Calculated properties

| Crystal | Case | Theory | Remark | Result |
|---|---|---|---|---|
| interstitial hydrogen close to the interface of nitridated SiO$_2$ on the polar faces of 4H-SiC | SiO$_2$/Si-face 4H-SiC(0001) after nitridation, within the amorphous SiO$_2$ layer 3.5 Å from interface 1, q = +1: bound to 1 C, q = -1: bound to 1 Si | HSE | one site in one model; this method missed its lab check | isotropic H-1 hyperfine coupling constant of the atom with the largest spin density, charge state 0 1458.8 MHz |
| InGaZnO$_4$ in the amorphous phase | Ga atom (bonded to 5 O; 3.18 Å from the defect) at interstitial H (charge -1; as H on metal; nearest metals Ga at 1.6 Å, Zn at 2.9 Å, Ga at 3.2 Å, In at 3.2 Å and Ga at 3.3 Å) | LAK on r²SCAN geometries | such values missed their lab check; a learned potential made the glass; usually not the lowest form at this charge | ⁷¹Ga quadrupolar coupling constant C_Q -20.2 MHz |